Computed values

Crystal, Symmetry, System, Functional, Remark, Result
a-GaZnO (Ga:Zn = 1:5), -, "O atom (neighbours Ga at 1.83 Å (which has 4 O), Zn at 2.04 Å (4 O), Zn at 2.08 Å (4 O), Zn at 2.23 Å (5 O); 3.88 Å from the defect) at an O vacancy (charge +2; the missing O was bonded to 4 Zn; nearest metals Zn at 1.6 Å, Zn at 1.9 Å, Zn at 2.2 Å, Zn at 2.5 Å and Zn at 3.1 Å), broadening of 1 eV, energy axis shifted so the ZnO peak matches experiment", r2SCAN with a full core hole, not checked against measurements; a learned potential made the glass; includes a lasting rearrangement of the glass, O K-edge XAS peak cross-section (1st of 2 peaks) 1.19 Mb; O K-edge absorption cross section at the 2nd of 2 peaks 0.55 Mb
gaseous Ti(NMe2)4, -, name: tetrakis(dimethylamido)titanium (TDMAT), binary-encounter-Bethe (BEB) theory on G0W0 levels//ωB97X-D3(BJ), not checked against measurements, total EI cross section (8 eV) 0.0926 Å²; total EI cross section (10 eV) 1.46 Å²; total EI cross section (12 eV) 3.22 Å²; total EI cross section (15 eV) 7.05 Å²; total EI cross section (20 eV) 15.9 Å²; total EI cross section (30 eV) 28.4 Å²
trigonal Ni2Al3, P-3m1, "vacancy-assisted Be migration, Al-site species + V_Al pair, chemical-potential range cut off by elemental precipitation or spontaneous vacancies, stability against other compounds not imposed", PBEsol on r2SCAN geometries, the same calculation in r2SCAN missed its lab check; an upper bound; diffusion in real samples may be far faster, Ni-rich activation energy for diffusion via equilibrium vacancies 3.06 eV; Al-rich activation energy for diffusion via equilibrium vacancies 4.09 eV
Zn2SnO4, P4122, "Li on Zn's site, on the 4a site with 6 O neighbours at a mean 2.12 Å", DD-RSH-CAM, this method missed its lab check, minimum stable charge state -1 e
cubic W, Pm-3n, Pd interstitial (Pd_i), RPBE on r2SCAN geometries, not checked against measurements, Pd defect formation energy (reference: elemental bulk Pd) 7.12 eV
cubic ScAl, Pm-3m, "isolated [100] wire in vacuum, 1.32 nm in diameter,, 24 atoms per unit cell, composition Al12Sc12", r2SCAN meta-GGA, "magnetic here, unlike the bulk, perhaps spuriously", "electronic density of states at the Fermi energy, N(E_F) 0.532 states/(eV atom)"
acac ligand detachment from Rh(acac)3* to give Rh(acac)2* + acac* on Rh(111) with Al preadsorbed at 11.4 × 10¹⁴ atoms/cm², -, "1.57 nm² cell, acac: acetylacetonate", harmonic transition-state theory on RPBE//rev-vdW-DF2, "the surface itself rearranges; the layer has a lower arrangement that the search missed; the barrier may be far too high, as the path may not begin at the reactant's lowest pose; the search may have missed a lower arrangement of the layer; the path may rise further; only an estimate, as no saddle converged; may be too fast, as any rise to the separated fragments isn't counted; further bonds break past the saddle", log10 of the forward rate constant in s⁻¹ at 200 °C 4.2; log10 of the forward rate constant in s⁻¹ at 300 °C 6.3; log10 of the forward rate constant in s⁻¹ at 400 °C 7.7
adsorbed Ir atom on fcc-Ir(210), -, ideal bulk-truncated surface, DFT (PBEsol), the same calculation in r2SCAN missed its lab check; this ideal face wouldn't be stable in equilibrium, "E_m∥, migration barrier in the [001] direction 1.64 eV; migration energy E_m for motion across [001] 1.93 eV"
monoclinic HfO2, P21/c, "complex of Hf-site Si and Hf-site W (Si_Hf–W_Hf), charge 0, C1 symmetry, atom: the defect's Si, with 4 O as neighbours", r2SCAN meta-GGA, -, on-site force constant along the stiffest axis (all other atoms fixed) 39.6 eV/Å²; middle eigenvalue of the on-site force-constant matrix with all other atoms held fixed 36.5 eV/Å²; minimum principal value of the onsite force-constant tensor Φ_ii (all other atoms clamped) 25.7 eV/Å²
rearranged amorphous Al2O3 with OH, -, "recoil ejection of H2O from the surface, 1.11 nm² cell, 0 K, initial velocity along the outward normal given to the whole H2O unit, which is anchored by 1 O-Al bond and whose O sits 1.98 Å below the top atom", PBEsol on r2SCAN geometries, not checked against measurements; a learned potential made the glass, single-point removal energy of neutral H2O with no geometry optimization 1.81 eV
reaction Ni(iPr-amd)2* → Ni(CH3CH(CH3)NC(CH3)NC(CH3)CH3)(iPr-amd)* + H* on Al/Ni-terminated NiAl(110) precovered with 4.9 C2H5 per nm², -, "1.64 nm² cell, iPr-amd: N,N'-diisopropylacetamidinate", harmonic transition-state theory on optB88-vdW//rev-vdW-DF2, "the same calculation in rev-vdW-DF2 missed its lab check on clean surfaces' barriers; the barrier may be too high, as the path starts above the reactants' lowest state; may be too fast, as any rise to the separated fragments isn't counted", "log10 of the forward rate constant in s⁻¹ at 200 °C -4.0; log10 of the forward rate constant in s⁻¹ at 300 °C -1.1; log10 of the forward rate constant in s⁻¹ at 400 °C 0.9; log10 of the reactive uptake coefficient at 300 °C, excluding site blocking by the layer -9.0"
Zn2SiO4 with an amorphous structure, -, "reaction Zn-O + CH3OH → Zn-OCH3 + H-O of one molecule with one Zn-O bond, attack at Zn in 4-fold O coordination, breaking a typical 2.11 Å bond to O, which has 1 Si and 3 Zn nearest neighbors and bond angles of 83°, 85° and 125° with that bond", r2SCAN+rVV10, a learned potential made the glass; other bonds change too; a higher saddle may lie on the way, transition-state ΔZPE with respect to the free molecule and the bare glass 0.01 eV
Ge DB with Ge_2O backbonding near the HfO2/Ge(001) interface, -, "0.4 Å into the Ge from interface 2, the lower (001) face of Ge against HfO2, total charge 0, reaction: Ge-H + H2O → Ge-OH + H2", RPBE, one path at one site in one model; an end point may not be fully relaxed; may include a change elsewhere in the stack; not checked against measurements, relative energy of the final state (zero = neutral passivated site alone + H2O gas) 0.56 eV
the aqueous cleavage of the Si-O bond of Si(OH)3-OAs(OH)2 (a cluster model of arsenic-doped oxide) by F⁻ with NH4⁺, -, "3 further explicit waters, etchant at 1 mol/L, its parts already together, associative path", PBE0-D3(BJ)/SMD//B3LYP-D4, this method missed its lab check; the change with temperature is unreliable, log10 of the pseudo-first-order Eyring rate constant per bond in s⁻¹ at 80 °C and 1 mol/L preassociated etchant 4.5
reaction Ru(dmpd)2* → Ru(dmpd)* + dmpd* on Ru(10-11), -, "dmpd: 2,4-dimethylpentadienyl", harmonic transition-state theory on rev-vdW-DF2, "this method missed its lab check on barriers; the path may rise further; only an estimate, as no saddle converged", "log10 of the forward rate constant in s⁻¹ at 200 °C 11.2; log10 of the forward rate constant in s⁻¹ at 300 °C 11.5; log10 of the forward rate constant in s⁻¹ at 400 °C 11.7; log₁₀(k_−1/s⁻¹), reverse step, per site with θ = 1 for each reacting adsorbate, T = 300 °C -23.3"
sphalerite ZnSe, -, "complex of Se-site N and a vacancy on the Se sublattice (N_Se–V_Se), ground-state configuration in each charge state", DD-r2SCAN, not checked against measurements, "E(+/−) - E_VBM 1.89 eV; shift per unit pressure of the (+1/-1) defect level measured from the valence band edge, E_T − E_V -135 meV/GPa; shift per unit pressure of the (+1/-1) trap depth measured from the conduction band edge, E_C − E_T 205 meV/GPa"
cubic NiSi2, Fm-3m, diffusion of interstitial Na, r2SCAN meta-GGA, -, Bader charge on Na in the most stable configuration 0.74 e; Na magnetic moment in the lowest-energy configuration 0 μ_B; ground-state relaxation volume 17.3 Å^3; d_min(Na-Si) in the lowest-energy configuration 2.48 Å; d_min(Na-Ni) in the lowest-energy configuration 2.72 Å
"H-transfer step from adsorbed CCHCHO to the Pt(111) surface, CCHCHO* → CCHCO* + H*", -, -, optB88-vdW//rev-vdW-DF2, the same calculation in rev-vdW-DF2 missed its lab check, reaction barrier measured from the adsorbed reactant 0.64 eV
clean Co(0001) surface, -, "C atom (in C2H5N; bonded to 2 H and N, and to 2 Co of the surface) of the adsorbed product of the step NMe2* → MeN=CH2* + H* (earlier: NMe2 is adsorbed alone), 1.19 nm⁻² coverage", r2SCAN on r2SCAN+rVV10 geometries, the product may have lower forms, "Bader charge on C in the ground state 0.23 e; C Bader charge (core-hole state, incl. hole charge) -0.79 e; change in adsorbate Bader electron population from the ground state to the core-hole state (overestimates electron transfer) 0.86"
single molybdenum adatom on Ta(110) whose surface layer is a quarter Mn, -, -, DFT (PBEsol), not checked against measurements; the clean slab's structure differs between functionals; the added element's arrangement is assumed, hopping barrier along the easiest diffusion direction 1.811 eV; activation energy for adatom exchange with a surface atom 0.403 eV
Si(111)–H (one H per top Si atom) modified by 5.2 nm⁻² of added H, -, "recoil ejection of H from the surface, outermost H atom with 1 H-Si bond to the surface, recoil along the outward surface normal, 1.15 nm² cell, 0 K", r2SCAN+rVV10 on r2SCAN geometries, the same calculation in r2SCAN missed its lab check on differences between elements' cohesive energies, energy cost of removing a neutral hydrogen atom with all atomic positions fixed 3.83 eV
a-InZnO (In:Zn = 1:2), -, "Zn atom (bonded to 4 O; 2.61 Å from the defect) at interstitial H (charge +1; as a hydroxyl; nearest metals Zn at 2.3 Å, Zn at 2.4 Å, Zn at 2.6 Å, Zn at 2.6 Å and Zn at 2.6 Å)", r2SCAN meta-GGA, "not checked against measurements; a learned potential made the glass; without the cell's charged background, about 0.2 eV higher per unit of positive charge; with the core hole its sign may differ", initial-state contribution to the Zn 1s binding energy shift from the average over Zn atoms in the defect-free film 0.43 eV; defect-induced initial-state shift in the Zn 1s binding energy of the same atom 0.34 eV
"SiO2(101) (α-cristobalite, 4.9 single silanols/nm²)", -, "band of the Si-O stretch of OH bonded to Si (mixed with the motion of the slab's own bonds; one mode per cell) at the reacting site after the step O-MoCl3(OH)* + H2O → O-MoCl2(OH)2* + HCl (earlier: MoCl5 binds at O-H and loses Cl as HCl, then H2O replaces the grafted group's Cl with OH, releasing HCl), 1.6 nm² supercell", DFT (PBEsol), the product may have lower forms, average length of the stretching bonds 1.629 Å
orthorhombic Sb2Se3, Pnma, Mo interstitial (Mo_i), HSE06 hybrid DFT, -, "nearest-neighbour Mo–Se distance, charge state +6 2.29 Å; nearest-neighbour Mo–Se distance, charge state +5 2.28 Å; nearest-neighbour Mo–Se distance, charge state +3 2.56 Å; nearest-neighbour Mo–Se distance, charge state -2 2.55 Å; nearest-neighbour Mo–Se distance, charge state -3 2.58 Å; nearest-neighbour Mo–Se distance, charge state -4 2.61 Å"